DFT results

compound  case  method  remark  result
O vacancy near the Al<sub>2</sub>O<sub>3</sub>/cation-terminated In<sub>0.5</sub>Ga<sub>0.5</sub>As(001) interface  5.8 Å into the amorphous Al2O3 from interface 2, the lower cation-terminated (001) face of In0.5Ga0.5As against Al2O3, at a site bonded to 3 Al  HSE06  one site in one model; a nearby site is lower; a lower state of another sort isn't counted; not converged with the cell's size; a lower structure may be missing; this method missed its lab check; includes rebonding  total mass-weighted displacement, +2/0 15.8 amu^½ Å
asymmetric 52.2° grain boundary (5 -11 3)/(-5 -9 7) (Σ31) in CsCl-type IrAl  -  r2SCAN  may depend on the cell's size  V<sub>xs</sub>/A 0.47 Å; smallest distance between two Al atoms 2.60 Å; minimum Al–Ir separation 2.38 Å; smallest distance between two Ir atoms 2.65 Å